First-principles data

chalcopyrite N2SnZn(1 1 0) surface
functional: DFT (r2SCAN)
surface formation energy: 1.69 J/m^2

NiAlSi in F-43m
functional: DFT (r2SCAN)
resistivity ρ at 300 K: 6.7 μΩ·cm